[rev-vdW-DF2//r2SCAN+rVV10] β-Si₃N₄(0001) (F: 6.0 nm⁻², NH: 6.0 nm⁻²), etch step (*N)2(*NH)SiF + HF(g) + H2O(g) → (*N)(*NH)SiF2 + *NH + H2O(g) (HF breaking the Si-N back bond (to *N), with H2O as the proton's relay), 1.50 nm² supercell (remark: not checked against measurements; a better way to the gas may need less): desorption energy of the gas-phase product = 0.41 eV
[rev-vdW-DF2//r2SCAN+rVV10] hydroxylated hexagonal La2O3(0001), with 10.0 OH per nm², etch step *La + *OH + HF(g) → *La-F + H2O(g) (HF turning OH into H2O), 1.20 nm² cell (remark: not checked against measurements; a better way to the gas may need less; the surface has many forms, and lower ones may exist; the surface is metastable, as it has a lower form): desorption energy of the gas-phase product = 0.57 eV
[r2SCAN+rVV10] bare GaP(110), etch step *PH2 + *PH → *P + PH3(g) (PH3 forming from PH2 and a neighbouring PH; once the site has reacted with 3 HBr), 1.25 nm² cell (remark: not checked against measurements; a better way to the gas may need less; the product's form varies between like surfaces): desorption energy of the gas-phase product = 1.01 eV
[HSE06-D3(BJ)//r2SCAN+rVV10 with a ωB97M-V cluster correction] (111)-oriented Si with 100% of its top-layer atoms carrying one OH apiece, etch step (*Si)3Si(OH) + HF(g) + HF(g) → (*Si)2SiF(OH) + *SiH + HF(g) (HF breaking the Si-Si back bond, with a second HF as the proton's relay), 1.15 nm² supercell (remark: not checked against measurements; a better way to the gas may need less): desorption energy of the gas-phase product = 0.42 eV